DFT results

Formula; Space group; Case; Theory; Result
Ga6AlAsSb6; Imm2; -1% uniaxial strain along [100]; DFT-HSE06; "distance from Al to its farthest first-shell neighbor 2.670 Å; strain averaged over the two transverse directions 0.222 %"
ordered In0.2Al0.8P; Imm2, no. 44; -; DFT-r2SCAN; distance from Al to its farthest first-shell neighbor 2.390 Å
Al5Sb3As2; Cm; +0.75% biaxial strain in the (001) plane; DFT-HSE06; "distance from Al to its farthest first-shell neighbor 2.671 Å; lattice strain perpendicular to the (001) planes -0.579 %"
nickel trialuminide; C2/m, no. 12; -1% uniaxial deformation along [100]; DFT-r2SCAN; "distance from Al to its farthest first-shell neighbor 2.787 Å; strain averaged over the two transverse directions 0.449 %"
Hf2ZrGa3Al6; Fmmm, no. 69; under 6 GPa pressure; DFT-r2SCAN; "distance from Al to its farthest first-shell neighbor 2.938 Å; (V − V_0)/V_0 -4.678 %"
ordered AlP0.5Sb0.5; Pmc2_1, no. 26; biaxial ε_∥ = +0.5%, (001) plane; DFT-r2SCAN; "distance from Al to its farthest first-shell neighbor 2.673 Å; lattice strain perpendicular to the (001) planes -0.219 %"
RuAl2; Fddd; -; DFT-r2SCAN; distance from Al to its farthest first-shell neighbor 2.728 Å
Ga3AlPAs3; Pmm2, no. 25; -; DFT-r2SCAN; distance from Al to its farthest first-shell neighbor 2.450 Å